Calculated properties

ScAlN₂ in P3m1, no. 156, -2.25% uniaxial strain along [11-20] by G0W0+BSE => binding energy of the lowest direct exciton 0.308 eV, energy of the lowest bright exciton 4.152 eV, refractive index at 589 nm with excitons 2.502